Calculated properties

Crystal & Symmetry & System & Theory & Work function [eV] \\
\hline
IrO2 & P42/mnm & (101) surface, 10.3 Å film & EV93 & 4.66 \\
Sb$_2$Te$_3$ & - & Pb-for-Sb substitution in a sheet, 25% Pb-doped & r²SCAN & 5.21 \\
hafnium tantalum nickel silicide HfTaNiSi$_2$ & C2/m, #12 & (0 1 0) surface plane, thickness t = 3.8 Å & r²SCAN+rVV10 & 4.49 \\
iron aluminum silicide Fe$_6$AlSi$_5$ & Immm, #71 & (0 0 1) surface plane, thickness t = 11.7 Å & LDA & 5.08 \\